Relaxed structures from a DFT study of a Ge dangling bond (backed by three Ge) near the interface of HfO2 on Ge(001)

They can include metastable forms and reference structures, such as a clean host or a free molecule. Learned potentials proposed many of the starting structures, and made any amorphous part.

A reaction's end (Ge88H5Hf37O86, charge +1), relaxed in r2SCAN:
216
Lattice="11.3521 0 0 0 11.3521 0 -0.0988 -0.4446 27.7928" pbc="T T T"
Ge 11.043 8.813 0.408
Ge 0.413 2.44 0.452
Ge 8.168 5.492 0.525
Ge 5.873 7.934 0.504
Ge 2.689 0.026 0.598
Ge 8.719 0.015 0.642
Ge 3.353 4.986 0.647
Ge 5.147 3.216 0.684
Ge 9.813 7.031 1.651
Ge 7.075 9.799 1.703
Ge 4.204 1.366 1.943
Ge 1.482 4.095 1.921
Ge 4.206 6.89 1.945
Ge 1.289 9.895 1.938
Ge 10.089 1.419 2.02
Ge 6.947 4.099 2.065
Ge 11.286 5.608 3.127
Ge 2.758 8.409 3.249
Ge 8.476 8.419 3.23
Ge 5.658 11.212 3.202
Ge 2.78 2.684 3.443
Ge 8.508 2.745 3.356
Ge 5.636 5.603 3.472
Ge -0.009 11.267 3.473
Ge 1.338 6.973 4.648
Ge 7.068 1.258 4.687
Ge 9.911 4.241 4.703
Ge 4.212 9.841 4.675
Ge 9.856 9.807 4.743
Ge 4.202 4.139 4.805
Ge 7.076 7.066 4.767
Ge 1.391 1.323 4.884
Ge 5.662 2.7 6.133
Ge 2.746 5.585 6.121
Ge 11.303 8.386 6.114
Ge 8.45 11.236 6.149
Ge 11.292 2.799 6.18
Ge 8.491 5.634 6.159
Ge 5.62 8.459 6.153
Ge 2.839 11.234 6.197
Ge 7.058 4.164 7.535
Ge 4.158 7.016 7.526
Ge 1.363 9.805 7.548
Ge 4.258 1.324 7.602
Ge 9.849 1.343 7.551
Ge 1.375 4.205 7.6
Ge 9.904 7.024 7.604
Ge 7.041 9.863 7.597
Ge 11.289 -0.095 8.931
Ge 5.578 5.577 8.91
Ge 5.652 -0.085 9.038
Ge 2.819 2.772 8.983
Ge 8.462 2.772 8.989
Ge 11.305 5.602 9.022
Ge 2.757 8.404 8.99
Ge 8.49 8.473 9.006
Ge 1.356 1.329 10.319
Ge 6.992 7.019 10.282
Ge 7.065 1.366 10.437
Ge 4.208 4.206 10.44
Ge 9.911 4.157 10.42
Ge 4.177 9.833 10.381
Ge 1.326 7.037 10.463
Ge 9.907 9.91 10.466
Ge 2.739 -0.072 11.741
Ge 8.41 5.637 11.677
Ge 5.601 8.394 11.749
Ge -0.006 2.683 11.82
Ge 8.535 0.037 11.895
Ge 5.635 2.767 11.854
Ge 2.716 5.586 11.858
Ge -0.041 8.495 11.93
Ge 7.007 9.921 13.092
Ge 4.098 1.355 13.178
Ge 7.219 4.116 13.182
Ge 4.164 6.995 13.214
Ge 9.776 7.02 13.176
Ge 1.308 4.154 13.29
Ge 1.417 9.958 13.34
Ge 9.995 1.369 13.439
Ge 10.741 5.169 14.365
Ge 5.824 5.663 14.355
Ge 5.457 -0.17 14.463
Ge 8.146 8.334 14.523
Ge 9.09 3.327 14.64
Ge 3.165 8.779 14.572
Ge 2.562 2.535 14.702
O 6.692 7.248 14.771
Ge 0.194 0.097 14.939
O 4.366 9.987 15.282
H 6.257 0.549 15.564
O 1.385 1.377 15.557
H 11.15 5.851 15.643
O 5.775 5.224 16.074
O 2.532 8.423 16.14
O 3.466 2.797 16.172
O 8.109 8.731 16.261
O 8.753 3.04 16.363
O 3.012 5.585 16.352
O 10.824 10.789 16.39
O 8.395 5.903 16.701
H 0.337 4.755 16.931
Hf 6.527 7.106 16.916
O 0.065 7.867 17.228
O 4.84 7.959 17.317
O 4.276 0.556 17.433
Hf 1.966 6.936 17.405
O 8.113 0.539 17.47
O 5.781 3.008 17.487
Hf 7.502 4.188 17.541
O 2.065 10.676 17.452
Hf 3.956 4.338 17.565
O 0.332 5.452 17.594
Hf 3.983 9.764 17.634
Hf 2.392 1.341 17.735
O 6.134 10.262 17.868
Hf 6.179 1.071 17.954
Hf 0.3 9.774 18.065
Hf 8.165 9.892 18.05
O 2.112 3.359 18.154
Hf 9.763 6.833 18.163
O 5.909 5.58 18.44
Hf 9.724 1.585 18.49
O 7.658 7.674 18.537
O 0.466 1.158 18.611
O 2.181 8.433 18.788
O 10.465 3.513 18.909
O 2.787 5.68 18.903
O 9.815 8.731 18.882
O 8.003 2.699 18.994
O 9.838 10.986 18.992
O 8.446 5.248 19.054
Hf 0.841 4.375 19.4
O 4.082 9.951 19.661
O 2.835 1.118 19.785
O 4.252 3.704 19.823
O 5.772 0.884 19.877
O 10.69 6.291 19.867
Hf 6.858 6.415 19.996
O 7.672 10.12 20.023
O 0.743 10.184 20.007
Hf 9.083 3.869 20.504
O 5.993 8.116 20.564
Hf 0.946 0.866 20.674
O 10.023 1.701 20.654
O 1.224 2.906 20.8
Hf 3.473 5.389 20.839
Hf 2.493 9.096 20.754
Hf 5.793 10.214 20.769
Hf 4.429 2.029 20.869
Hf 9.48 10.127 20.903
O 1.395 5.469 21.081
O 3.397 7.326 21.304
O 7.914 5.352 21.383
O 5.418 5.727 21.499
O 10.563 4.405 21.762
O 9.436 8.329 21.806
Hf 10.992 6.625 21.895
O 1.998 10.84 22.031
O 8.133 2.955 22.15
O 0.876 8.295 22.092
O 4.15 9.497 22.124
O 10.839 -0.227 22.169
O 8.324 -0.038 22.272
O 5.446 0.283 22.31
O 5.38 3.085 22.443
Hf 5.16 7.703 22.438
O 3.244 1.707 22.475
O 3.093 4.324 22.521
Hf 1.055 3.912 22.614
Hf 9.588 1.608 22.717
O 6.727 9.192 22.734
Hf 6.771 4.453 22.798
O 0.287 2.028 23.256
Hf 3.638 -0.155 23.356
O 9.599 6.381 23.427
O 6.786 6.648 23.407
Hf 0.605 9.85 23.39
O 0.739 5.739 23.542
Hf 8.385 8.092 23.674
Hf 6.818 -0.233 23.846
Hf 3.903 3.127 23.953
O 10.289 9.046 24.339
O 2.395 9.829 24.343
O 4.596 7.427 24.357
O 8.969 0.802 24.54
O 9.579 3.262 24.459
O 1.871 3.627 24.614
O 7.42 4.444 24.749
O 4.961 4.68 24.675
O 5.008 10.385 24.669
O 6.544 1.637 24.763
O 3.065 1.332 24.907
O 0.163 -0.109 25.008
O 7.92 9.733 24.952
Hf 9.413 5.278 25.094
Hf 1.088 1.716 25.16
Hf 6.09 6.256 25.328
Hf 1.489 5.69 25.454
O 8.149 6.898 25.49
Hf 8.145 2.432 25.602
Hf 3.671 8.828 25.591
Hf 9.658 10.556 25.574
O 2.191 7.483 25.767
O 11.043 5.641 26.182
O 11.217 2.445 26.614
O 5.247 7.78 26.651
O 2.724 4.845 26.828
H 0.245 8.013 26.873
O 8.469 0.563 26.959
O 8.616 4.047 26.968
H 5.527 2.394 27.059
O 3.398 9.907 27.261
O 1.53 0.803 27.549
O 6.67 6.004 27.602
O 9.829 9.755 27.564

A reaction's end (Ge88H5Hf37O86, charge +1), relaxed in HSE06:
216
Lattice="11.3521 0 0 0 11.3521 0 -0.0988 -0.4446 27.7928" pbc="T T T"
Ge 11.067 8.829 0.42
Ge 0.41 2.475 0.488
Ge 8.18 5.536 0.519
Ge 5.884 7.968 0.494
Ge 2.704 0.062 0.594
Ge 8.751 0.009 0.653
Ge 5.133 3.253 0.678
Ge 3.332 5.028 0.688
Ge 9.838 7.047 1.663
Ge 7.09 9.814 1.711
Ge 4.224 1.388 1.947
Ge 1.313 9.92 1.94
Ge 10.106 1.421 2.042
Ge 1.491 4.106 1.968
Ge 6.962 4.118 2.044
Ge 4.238 6.916 1.961
Ge 11.302 5.627 3.149
Ge 8.496 8.431 3.234
Ge 5.681 11.233 3.205
Ge 8.521 2.764 3.348
Ge 2.782 8.431 3.25
Ge 2.802 2.686 3.461
Ge 5.666 5.613 3.47
Ge 0.019 11.276 3.488
Ge 7.096 1.273 4.686
Ge 9.928 4.247 4.706
Ge 1.371 6.988 4.654
Ge 9.882 9.814 4.746
Ge 4.24 9.852 4.675
Ge 4.234 4.147 4.804
Ge 7.106 7.071 4.769
Ge 1.418 1.325 4.9
Ge 5.691 2.706 6.133
Ge 2.786 5.596 6.122
Ge 11.329 8.39 6.116
Ge 5.648 8.463 6.149
Ge 8.483 11.251 6.147
Ge 11.315 2.804 6.18
Ge 8.518 5.639 6.163
Ge 2.869 11.233 6.204
Ge 7.09 4.164 7.535
Ge 4.202 7.017 7.536
Ge 1.395 9.798 7.548
Ge 4.291 1.323 7.6
Ge 9.886 1.344 7.561
Ge 1.408 4.207 7.586
Ge 9.937 7.023 7.606
Ge 7.076 9.865 7.58
Ge -0.029 -0.111 8.935
Ge 5.629 5.577 8.924
Ge 5.688 -0.095 9.022
Ge 2.844 2.769 8.969
Ge 8.501 2.784 8.988
Ge 0 5.603 9.014
Ge 2.787 8.399 8.991
Ge 8.52 8.476 8.994
Ge 1.398 1.314 10.311
Ge 7.055 7.019 10.298
Ge 7.106 1.352 10.407
Ge 4.232 4.201 10.422
Ge 9.962 4.167 10.415
Ge 4.218 9.824 10.369
Ge 1.366 7.028 10.47
Ge 9.943 9.88 10.467
Ge 2.795 -0.081 11.733
Ge 8.525 5.685 11.702
Ge 5.615 8.365 11.743
Ge 0.019 2.664 11.795
Ge 5.66 2.745 11.8
Ge 8.571 0.023 11.866
Ge 2.755 5.571 11.863
Ge 0.002 8.473 11.948
Ge 7.02 9.915 13.039
Ge 7.265 4.103 13.057
Ge 4.149 1.356 13.168
Ge 4.192 6.972 13.245
Ge 1.35 4.106 13.263
Ge 9.886 7.014 13.31
Ge 1.472 9.937 13.316
Ge 10.036 1.333 13.408
Ge 5.91 5.629 14.292
Ge 5.477 -0.203 14.438
Ge 9.071 3.296 14.529
Ge 10.837 5.067 14.459
Ge 8.171 8.398 14.52
Ge 3.157 8.733 14.616
Ge 2.61 2.523 14.688
O 6.817 7.179 14.729
Ge 0.257 0.075 14.895
O 4.369 9.967 15.235
O 1.457 1.337 15.515
H 6.309 0.45 15.56
H 8.855 5.943 15.738
H 11.236 5.346 15.904
O 5.911 5.192 16.009
O 3.489 2.836 16.145
O 8.548 3.115 16.209
O 2.521 8.45 16.199
O 7.981 8.813 16.236
O 10.884 10.756 16.311
O 3.004 5.632 16.389
O 8.558 5.969 16.651
Hf 6.484 7.141 16.862
O -0.031 7.924 17.118
O 4.868 8.031 17.195
O 4.267 0.502 17.323
Hf 1.834 6.905 17.449
O 8.058 0.522 17.529
Hf 7.397 4.105 17.526
O 2.04 10.657 17.526
O 5.715 2.987 17.552
Hf 3.924 4.374 17.586
Hf 3.941 9.789 17.584
Hf 2.383 1.316 17.724
Hf 6.141 1.03 17.946
O 0.258 5.663 17.955
O 2.162 3.332 18.126
Hf 0.238 9.746 18.053
Hf 8.147 9.826 18.145
O 6.091 10.251 18.126
O 5.829 5.613 18.345
Hf 9.884 6.771 18.316
O 7.584 7.706 18.477
O 0.469 1.202 18.578
Hf 9.72 1.545 18.578
O 9.856 10.882 18.817
O 8.318 5.3 18.905
O 2.782 5.672 18.915
O 1.949 8.366 18.867
O 8.018 2.754 18.989
O 10.441 3.478 18.973
O 9.844 8.634 18.993
Hf 0.881 4.273 19.322
O 3.969 9.912 19.593
O 2.862 1.13 19.748
O 5.725 0.942 19.849
O 4.221 3.76 19.876
Hf 6.76 6.452 19.924
O 0.61 10.223 20.057
O 7.736 10.197 20.108
O 10.239 6.105 20.224
Hf 9.062 4.071 20.465
O 5.959 8.165 20.508
O 10.055 1.356 20.606
Hf 5.746 10.245 20.622
Hf 0.992 0.852 20.687
O 1.239 2.873 20.834
Hf 2.437 9.112 20.766
Hf 4.423 2.081 20.905
Hf 3.393 5.432 20.872
Hf 9.577 10.352 20.949
O 1.241 5.446 21.032
O 7.83 5.46 21.308
O 3.347 7.361 21.341
O 5.363 5.787 21.458
O 10.448 3.913 21.911
O 9.54 8.561 21.921
O 8.061 3.041 22.026
Hf 11 6.753 21.988
O 4.18 9.553 22.047
O 2.027 10.847 22
O 0.906 8.334 22.134
O 5.433 0.332 22.229
O 10.91 -0.146 22.335
O 8.371 0.133 22.35
Hf 5.164 7.764 22.411
O 3.218 1.752 22.475
O 5.338 3.156 22.497
O 3.032 4.392 22.547
Hf 1.007 3.887 22.637
Hf 9.65 1.837 22.738
O 6.748 9.229 22.706
Hf 6.772 4.505 22.756
Hf 3.656 -0.115 23.32
O 0.341 2.047 23.39
O 9.542 6.434 23.375
O 6.765 6.705 23.366
O 0.654 5.726 23.531
Hf 0.608 9.889 23.457
Hf 6.82 -0.19 23.745
Hf 8.382 8.194 23.652
Hf 3.857 3.212 23.982
O 4.608 7.495 24.33
O 2.446 9.874 24.308
O 9.525 3.389 24.426
O 10.342 9.059 24.432
O 9.285 0.959 24.608
O 5.016 10.435 24.619
O 1.863 3.687 24.669
O 7.368 4.563 24.706
O 6.732 1.62 24.75
O 4.871 4.732 24.791
O 3.106 1.402 24.912
O 7.98 9.874 24.884
O 0.291 -0.142 25.129
Hf 9.354 5.369 25.082
Hf 1.128 1.723 25.24
Hf 6.079 6.304 25.291
Hf 1.454 5.728 25.464
O 8.119 7.001 25.46
Hf 8.268 2.41 25.649
Hf 3.679 8.869 25.57
Hf 9.721 10.617 25.59
O 2.191 7.523 25.695
O 10.996 5.731 26.155
O 11.181 2.453 26.657
O 5.236 7.811 26.654
O 8.614 4.125 26.938
O 2.582 4.948 26.934
H 0.285 8.025 26.897
O 8.508 0.573 26.984
H 5.496 2.414 27.054
O 3.386 9.956 27.237
O 1.568 0.883 27.59
O 6.706 6.071 27.615
O 9.852 9.762 27.585

A reaction's end (Ge88H5Hf37O86, charge +1), relaxed in HSE06:
216
Lattice="11.3521 0 0 0 11.3521 0 -0.0988 -0.4446 27.7928" pbc="T T T"
Ge 0.33 2.424 0.49
Ge 5.823 7.942 0.521
Ge 11.074 8.751 0.476
Ge 2.635 0.037 0.627
Ge 3.255 4.994 0.632
Ge 8.11 5.51 0.558
Ge 5.077 3.231 0.664
Ge 8.772 11.26 0.717
Ge 9.796 7.005 1.697
Ge 7.054 9.77 1.733
Ge 4.183 1.367 1.943
Ge 1.434 4.077 1.947
Ge 4.166 6.874 1.95
Ge 1.286 9.884 1.992
Ge 10.072 1.383 2.089
Ge 6.897 4.077 2.063
Ge 11.273 5.597 3.167
Ge 5.651 11.221 3.206
Ge 2.759 8.401 3.277
Ge 8.463 8.402 3.257
Ge 2.761 2.67 3.448
Ge 8.476 2.738 3.367
Ge 5.609 5.591 3.47
Ge -0.001 11.253 3.53
Ge 7.058 1.251 4.705
Ge 9.896 4.224 4.717
Ge 1.343 6.968 4.675
Ge 4.223 9.835 4.684
Ge 4.188 4.124 4.805
Ge 7.066 7.042 4.774
Ge 9.85 9.791 4.764
Ge 1.405 1.316 4.915
Ge 5.659 2.701 6.139
Ge 2.765 5.579 6.134
Ge 11.31 8.384 6.131
Ge 11.297 2.796 6.186
Ge 8.492 5.627 6.17
Ge 5.635 8.454 6.157
Ge 2.863 11.228 6.213
Ge 8.459 11.234 6.158
Ge 7.063 4.16 7.539
Ge 4.195 7.005 7.535
Ge 4.277 1.319 7.618
Ge 9.868 1.338 7.554
Ge 1.382 4.204 7.599
Ge 9.919 7.014 7.611
Ge 1.381 9.807 7.554
Ge 7.064 9.85 7.596
Ge 11.316 -0.085 8.939
Ge 5.63 5.587 8.941
Ge 5.692 -0.093 9.032
Ge 2.831 2.78 8.975
Ge 8.488 2.78 8.975
Ge -0.017 5.609 9.029
Ge 2.78 8.391 8.973
Ge 8.527 8.475 9.009
Ge 1.387 1.343 10.328
Ge 7.074 7.025 10.325
Ge 4.223 9.802 10.34
Ge 7.122 1.358 10.412
Ge 4.214 4.218 10.422
Ge 9.942 4.158 10.41
Ge 1.365 7.04 10.469
Ge 9.953 9.896 10.466
Ge 2.792 -0.108 11.676
Ge 8.532 5.651 11.745
Ge 5.627 8.384 11.745
Ge 0.001 2.716 11.83
Ge 5.653 2.755 11.765
Ge 8.604 0.037 11.878
Ge 2.75 5.605 11.876
Ge 0.034 8.512 11.945
Ge 7.026 9.953 13.028
Ge 4.141 1.336 13.056
Ge 7.184 4.117 13.09
Ge 4.198 7.008 13.239
Ge 1.369 4.167 13.331
Ge 9.877 7.131 13.325
Ge 1.507 9.972 13.321
Ge 10.08 1.332 13.445
Ge 10.646 5.046 14.271
Ge 5.867 5.67 14.337
Ge 5.504 -0.12 14.396
Ge 8.935 3.204 14.536
Ge 8.139 8.426 14.515
Ge 2.713 2.533 14.602
Ge 3.203 8.774 14.608
O 6.805 7.211 14.707
Ge 0.393 0.14 14.938
O 4.423 10.029 15.205
H 6.298 0.606 15.488
O 1.632 1.372 15.527
O 3.92 3.109 15.658
O 5.89 5.258 16.05
O 3.081 5.613 16.146
H 0.18 2.965 16.206
O 8.553 3.054 16.217
O 2.662 8.419 16.199
O 8.029 8.83 16.221
O 11.068 10.753 16.344
H 11.002 3.398 16.508
O 8.547 5.94 16.679
Hf 6.695 7.147 16.881
O 0.183 7.744 16.866
O 5.029 8.026 17.223
Hf 4.117 4.358 17.298
Hf 1.964 6.763 17.327
O 4.378 0.687 17.436
O 2.252 10.611 17.4
O 5.849 3.043 17.485
Hf 7.544 4.222 17.541
Hf 4.218 9.825 17.496
O 8.267 0.535 17.57
O 2.391 3.198 17.843
O 0.352 5.52 17.817
O 6.211 10.387 17.791
Hf 0.54 9.529 17.881
Hf 6.303 1.147 18.04
Hf 2.475 1.167 17.961
Hf 9.977 6.769 18.081
Hf 8.261 9.893 18.151
O 6.02 5.628 18.387
O 9.978 8.824 18.355
O 7.71 7.766 18.552
O 0.469 1.252 18.653
Hf 9.739 1.536 18.712
O 2.978 5.535 18.709
O 1.981 8.203 18.808
O 10.46 3.515 18.939
O 7.993 2.71 18.992
O 8.484 5.271 19.021
Hf 1.022 4.074 19.1
O 9.741 11.019 19.447
O 4.061 9.838 19.538
O 0.932 10.245 19.805
O 5.754 0.874 19.922
O 2.867 1.037 19.916
O 4.293 3.634 19.922
Hf 6.916 6.495 19.962
O 10.376 6.648 20.025
O 7.542 10.103 20.06
Hf 9.115 3.983 20.503
O 5.968 8.139 20.6
Hf 0.842 0.768 20.74
O 1.377 5.288 20.744
Hf 3.459 5.359 20.716
Hf 2.426 9.062 20.673
O 9.975 1.839 20.803
O 1.182 2.796 20.773
Hf 5.652 10.221 20.761
Hf 4.446 2.027 21.001
O 3.349 7.288 21.259
Hf 9.138 10.329 21.259
O 7.936 5.48 21.369
O 5.412 5.74 21.445
O 10.511 4.516 21.835
Hf 10.846 6.719 21.927
O 0.828 8.328 22.014
O 9.35 8.48 21.971
O 1.927 10.834 22.047
O 8.071 3.105 22.113
O 4.085 9.512 22.069
O 10.801 -0.215 22.191
O 5.33 0.309 22.355
Hf 5.065 7.691 22.393
O 8.179 0.237 22.488
O 3.163 1.751 22.531
Hf 1.028 3.965 22.471
O 3.061 4.395 22.479
O 5.345 3.118 22.614
Hf 6.746 4.552 22.746
Hf 9.511 1.845 22.843
O 6.701 9.281 22.77
O 0.214 2.117 23.259
Hf 3.522 -0.122 23.371
O 0.797 5.837 23.405
O 6.686 6.731 23.395
Hf 0.569 9.814 23.369
O 9.505 6.447 23.494
Hf 8.283 8.139 23.766
Hf 6.648 -0.25 23.945
Hf 3.77 3.235 23.987
O 4.526 7.491 24.344
O 2.37 9.758 24.287
O 10.298 9.033 24.409
O 9.419 3.35 24.469
O 1.754 3.686 24.563
O 9.375 0.902 24.694
O 7.245 4.637 24.698
O 4.888 10.444 24.721
O 2.945 1.385 24.929
O 4.713 4.745 24.894
O 0.295 -0.172 25.036
O 6.801 1.537 24.958
O 7.955 9.87 24.972
Hf 0.972 1.752 25.128
Hf 9.227 5.343 25.13
Hf 5.965 6.279 25.317
Hf 1.395 5.705 25.375
O 8.027 7.001 25.542
Hf 3.57 8.811 25.616
Hf 9.766 10.537 25.627
Hf 8.371 2.27 25.826
O 2.117 7.478 25.798
O 10.947 5.662 26.076
O 11.036 2.347 26.651
O 5.162 7.792 26.687
O 2.47 4.834 26.88
O 8.544 4.093 26.974
H 0.314 7.925 26.968
O 8.554 0.491 27.063
H 5.472 2.381 27.056
O 3.296 9.93 27.261
O 1.463 0.819 27.635
O 9.877 9.687 27.624
O 6.635 6.036 27.655
